DFT results

1. bare TiN(100), C atom (in C3H5O2; bonded to 2 H and 2 C) of reacted EtCOOH (split into C3H5O2 (on Ti) and H (on Ti)), coverage 0.86 per nm²: r2SCAN on r2SCAN+rVV10 geometries (remark: other products may be lower; the hole is probably overscreened in this small cell; a charge-transfer final state, so the main line may lie higher) final-state Bader charge of C, including the core-hole charge -1.08 e, adsorbate Bader electron gain in the core-hole state (overstates charge transfer) 0.52
2. bare RuAl(110), C atom (in CH3AlCl; bonded to 3 H and Al) of reacted AlMeCl2 (split into CH3AlCl (on Ru) and Cl (on Al and Ru)), coverage 1.00 per nm²: r2SCAN on r2SCAN+rVV10 geometries (remark: other products may be lower) ground-state q_Bader(C) -0.71 e, final-state Bader charge of C, including the core-hole charge -1.36 e, adsorbate Bader electron gain in the core-hole state (overstates charge transfer) 0.62
3. tetragonal titanium monoaluminide (space group P4/mmm), C bound to the Ti vacancy, C adjacent to 2 Al and 3 Ti: DFT-r2SCAN (remark: run without spin, though r2SCAN would give the crystal moments) C Bader charge -2.42 e, C Bader volume 17.1 Å³
4. AlN(10-10), with one NH2 on each top Al and one H on each top N, C atom (in C9H24HfN3; bonded to 3 H and N; one of 3 alike) of the adsorbed product of the step N-H* + Hf(NEtMe)4 → N-Hf(NEtMe)3* + HNEtMe, coverage 1.08 per nm²: r2SCAN on r2SCAN+rVV10 geometries (remark: the product may have lower forms) ground-state q_Bader(C) 0.35 e, final-state Bader charge of C, including the core-hole charge -0.75 e, adsorbate Bader electron gain in the core-hole state (overstates charge transfer) 0.14, spread of initial-state C 1s binding-energy shifts over like sites (maximum minus minimum) 0.40 eV
5. gaseous 1-isopropylcyclopentadiene (iPrCpH), C atom (bonded to 2 H and 2 C), gas phase, single molecule: r2SCAN on r2SCAN+rVV10 geometries ground-state q_Bader(C) -0.06 e, final-state Bader charge of C, including the core-hole charge -1.15 e
6. dehydrated amorphous SiO2 surface exposing strained silicon atoms and bearing 1.4 free OH groups per square nanometer, C atom (bonded to 3 H and C; one of 4 alike) of intact adsorbed Hf(NEtMe)4, at a coverage of 0.69/nm²: r2SCAN on r2SCAN+rVV10 geometries (remark: one small patch, and a learned potential made the glass; the surface is metastable, as it has a lower form; at best metastable, as a reacted form is lower) ground-state q_Bader(C) 0.07 e, final-state Bader charge of C, including the core-hole charge -1.10 e, adsorbate Bader electron gain in the core-hole state (overstates charge transfer) 0.06, spread of initial-state C 1s binding-energy shifts over like sites (maximum minus minimum) 0.55 eV
7. clean Ru(0001) surface, C atom (bonded to 3 H and N; one of 2 alike) of intact adsorbed SiMe3(NMe2), at a coverage of 0.99/nm²: r2SCAN on r2SCAN+rVV10 geometries ground-state q_Bader(C) 0.27 e, final-state Bader charge of C, including the core-hole charge -0.80 e, adsorbate Bader electron gain in the core-hole state (overstates charge transfer) 0.46
8. bare Mo(110), C atom (bonded to 3 H and Si; one of 3 alike) of intact adsorbed SiMe3(OEt), coverage 0.89 per nm²: r2SCAN on r2SCAN+rVV10 geometries (remark: the hole is probably overscreened in this small cell; a charge-transfer final state, so the main line may lie higher) final-state Bader charge of C, including the core-hole charge -1.43 e, adsorbate Bader electron gain in the core-hole state (overstates charge transfer) 0.54
9. pristine hexagonal La2O3(0001), C atom (in C3H9Si; bonded to 3 H and Si, and to La of the surface) of the adsorbed product of the step SiMe3(NMe2) → SiMe3* + NMe2*, at a coverage of 0.83/nm²: r2SCAN on r2SCAN+rVV10 geometries (remark: the product may have lower forms) ground-state q_Bader(C) -0.78 e
10. clean Rh(111) surface, C atom (in CO; bonded to O, and to 3 Rh of the surface; one of 2 alike) of reacted dicobalt hexacarbonyl tert-butylacetylene (split into C10H10Co2O4 (on Rh) and 2 × CO (on Rh)), at a coverage of 1.01/nm²: r2SCAN on r2SCAN+rVV10 geometries (remark: other products may be lower) ground-state q_Bader(C) 0.80 e, final-state Bader charge of C, including the core-hole charge 0.09 e, adsorbate Bader electron gain in the core-hole state (overstates charge transfer) 1.18
11. bare Ir(111), C atom (bonded to 2 H and 2 C; one of 2 alike) of intact adsorbed Ru(EtCp)2, coverage 0.98 per nm²: r2SCAN on r2SCAN+rVV10 geometries (remark: partly dissociated, with a bond stretched by over 18%; at best metastable, as a reacted form is lower; the hole is probably overscreened in this small cell; a charge-transfer final state, so the main line may lie higher) final-state Bader charge of C, including the core-hole charge -1.07 e, adsorbate Bader electron gain in the core-hole state (overstates charge transfer) 0.44
12. a-Al2O3 with F coverage of 7.2 nm⁻², C atom (bonded to 3 H and N; one of 2 alike) of intact adsorbed SiMe3(NMe2), at a coverage of 0.90/nm²: r2SCAN on r2SCAN+rVV10 geometries (remark: one small patch, and a learned potential made the glass; the surface is metastable, as it has a lower form; a bond of the surface opens) ground-state q_Bader(C) 0.21 e, final-state Bader charge of C, including the core-hole charge -0.81 e, adsorbate Bader electron gain in the core-hole state (overstates charge transfer) 0.08, spread of initial-state C 1s binding-energy shifts over like sites (maximum minus minimum) 0.33 eV
13. Si(100)-(2×1) with two H atoms per dimer, one at each end, C atom (in CH3; bonded to 3 H, and to Si of the surface) of reacted CH2 (turned into CH3 (with H from the slab, on Si)), at a coverage of 0.85/nm²: r2SCAN on r2SCAN+rVV10 geometries (remark: other products may be lower) ground-state q_Bader(C) -0.67 e, final-state Bader charge of C, including the core-hole charge -1.41 e, adsorbate Bader electron gain in the core-hole state (overstates charge transfer) 0.29
14. a-HfO2 (6.7 OH/nm²), C atom (bonded to 2 O and C) of intact adsorbed acetic acid, at a coverage of 0.84/nm²: r2SCAN on r2SCAN+rVV10 geometries (remark: one small patch, and a learned potential made the glass) ground-state q_Bader(C) 1.62 e
15. bare C54-TiSi2(001), C atom (bonded to 3 H and C; one of 2 alike) of intact adsorbed ZnEt2, coverage 0.64 per nm²: r2SCAN on r2SCAN+rVV10 geometries (remark: the thin slab distorts; the surface is metastable, as it has a lower form) ground-state q_Bader(C) 0.02 e, final-state Bader charge of C, including the core-hole charge -1.07 e, adsorbate Bader electron gain in the core-hole state (overstates charge transfer) 0.42
16. β-Si3N4(0001) with 6.0 NH2 and 6.0 NH per nm², C atom (bonded to 2 H, C and Ga; one of 3 alike) of intact adsorbed GaEt3, coverage 0.67 per nm²: r2SCAN on r2SCAN+rVV10 geometries ground-state q_Bader(C) -0.28 e, final-state Bader charge of C, including the core-hole charge -1.14 e, adsorbate Bader electron gain in the core-hole state (overstates charge transfer) 0.09, spread of initial-state C 1s binding-energy shifts over like sites (maximum minus minimum) 0.12 eV
17. bare amorphous InGaZnO4, C atom (in C2H5; bonded to 3 H and C) of reacted GaEt3 (split into C4H10Ga (on O) and C2H5 (on Ga)), coverage 0.86 per nm²: r2SCAN on r2SCAN+rVV10 geometries (remark: one small patch, and a learned potential made the glass; other products may be lower) ground-state q_Bader(C) 0.04 e, final-state Bader charge of C, including the core-hole charge -1.10 e, adsorbate Bader electron gain in the core-hole state (overstates charge transfer) 0.20
18. CoSi2(111) (bare, Si-Co-Si termination), C atom (bonded to 2 H, N and C; one of 4 alike) of intact adsorbed Hf(NEtMe)4, at a coverage of 0.91/nm²: r2SCAN on r2SCAN+rVV10 geometries ground-state q_Bader(C) 0.45 e, spread of initial-state C 1s binding-energy shifts over like sites (maximum minus minimum) 0.11 eV
19. clean Al(111) surface, C atom (in C2H6Si; bonded to 3 H and Si; one of 2 alike) of the adsorbed product of the step SiMe3* → SiMe2* + Me* (earlier: SiMe3(NMe2) dissociates at its bond to NMe2), at a coverage of 0.91/nm²: r2SCAN on r2SCAN+rVV10 geometries (remark: the product may have lower forms) ground-state q_Bader(C) -0.70 e, final-state Bader charge of C, including the core-hole charge -1.38 e, adsorbate Bader electron gain in the core-hole state (overstates charge transfer) 0.57
20. gaseous formaldehyde (HCHO), C atom (bonded to 2 H and O), isolated molecule: r2SCAN on r2SCAN+rVV10 geometries ground-state q_Bader(C) 1.04 e, final-state Bader charge of C, including the core-hole charge 0.09 e
21. 4H-carborundum, substitutional phosphorus on the silicon site next to a silicon monovacancy (P_Si–V_Si), 4H polytype, charge -3, on the Si site with 4 C at 1.88 to 1.89 Å and the Si site with 4 C at 1.89 to 1.90 Å, atom: C with 1 P at 1.69 Å and 2 Si at 1.81 Å, 1.7 Å from the defect: DFT-r2SCAN C Bader charge q (ground state) -2.45 e, Δq_Bader(C) relative to the pristine bulk 0.28 e
22. Si0.5Ge0.5(100)(2×1) surface with one hydrogen atom bonded to each end of every dimer, C atom (in C5H9O2; bonded to H and 2 C) of reacted acetylacetone (enol) (turned into C5H9O2 (with H from the slab, on Si)), at a coverage of 0.82/nm²: r2SCAN on r2SCAN+rVV10 geometries (remark: one random arrangement of the alloy; other products may be lower) ground-state q_Bader(C) -0.15 e, final-state Bader charge of C, including the core-hole charge -1.25 e, adsorbate Bader electron gain in the core-hole state (overstates charge transfer) 0.12
23. hydroxylated (-111) face of monoclinic-phase ZrO2 bearing 4.5 bridging OH groups per square nanometer, C atom (in C2H5S; bonded to 3 H and C) of the adsorbed product of the step OH* + EtSH → SEt* + H2O, at a coverage of 0.75/nm²: r2SCAN on r2SCAN+rVV10 geometries (remark: the product may have lower forms) ground-state q_Bader(C) 0.02 e, final-state Bader charge of C, including the core-hole charge -1.09 e, adsorbate Bader electron gain in the core-hole state (overstates charge transfer) 0.17